{"compound": "URh2Ge2", "space_group": "I4/mmm", "method": "r²SCAN", "density of electronic states g(E) within roughly 0.4 eV on either side of the Fermi level [states/eV per atom]": 0.768, "near-E_F spin polarization [%]": 25.91, "largest single-site spin moment (m_max) [μB]": 2.482}
{"compound": "ordered ZnSn₀.₅Ge₀.₅As₂", "space_group": "Ama2, orthorhombic", "method": "GGA-PBEsol", "density of electronic states g(E) within roughly 0.4 eV on either side of the Fermi level [states/eV per atom]": 0.131, "energy relative to the ordered I4̄ structure [meV per atom]": 31.39}
{"compound": "ordered CaCuAs₀.₅Sb₀.₅", "space_group": "P6̄m2, hexagonal", "method": "optPBE-vdW", "density of electronic states g(E) within roughly 0.4 eV on either side of the Fermi level [states/eV per atom]": 0.249}
{"compound": "Ti3WSe3Te5", "space_group": "P3m1", "method": "rev-vdW-DF2", "density of electronic states g(E) within roughly 0.4 eV on either side of the Fermi level [states/eV per atom]": 0.571}
{"compound": "ordered Cu₅Al₀.₅In₀.₅", "space_group": "P6̄2m, hexagonal", "method": "revTPSS", "density of electronic states g(E) within roughly 0.4 eV on either side of the Fermi level [states/eV per atom]": 0.280}
{"compound": "Hf2NbSnS8", "space_group": "P2/m", "method": "r2SCAN+D3(BJ)", "density of electronic states g(E) within roughly 0.4 eV on either side of the Fermi level [states/eV per atom]": 0.264}
{"compound": "AsO2", "space_group": "Pmna", "system": "at 6 GPa", "method": "LDA", "density of electronic states g(E) within roughly 0.4 eV on either side of the Fermi level [states/eV per atom]": 0.023}
{"compound": "Fe3 Ni6 Pd1 Rh2", "space_group": "Pmm2, orthorhombic", "method": "HSE12s", "remark": "doubtful: the cell isn't fully relaxed", "density of electronic states g(E) within roughly 0.4 eV on either side of the Fermi level [states/eV per atom]": 0.359, "near-E_F spin polarization [%]": -41.90, "largest single-site spin moment (m_max) [μB]": 3.844}
{"compound": "Ag8 In2 Sb1", "space_group": "C2/m, monoclinic", "method": "vdW-DF-C09", "density of electronic states g(E) within roughly 0.4 eV on either side of the Fermi level [states/eV per atom]": 0.282}
{"compound": "Mn2 N3 Sr1", "space_group": "Cmcm, orthorhombic", "system": "-2.25% biaxial (010) strain at constant perpendicular cell length", "method": "r²SCAN", "density of electronic states g(E) within roughly 0.4 eV on either side of the Fermi level [states/eV per atom]": 0.585, "E_strained − E_unstrained [meV per atom]": 7.313, "mean in-plane stress (negative in compression) [GPa]": -2.975}
{"compound": "Ag9Cu3Sn4", "space_group": "Pm", "method": "r²SCAN", "density of electronic states g(E) within roughly 0.4 eV on either side of the Fermi level [states/eV per atom]": 0.234}
{"compound": "ordered NbMo₀.₅W₀.₅O₅", "space_group": "P4̄m2, tetragonal", "method": "GGA-PBEsol", "density of electronic states g(E) within roughly 0.4 eV on either side of the Fermi level [states/eV per atom]": 0.291}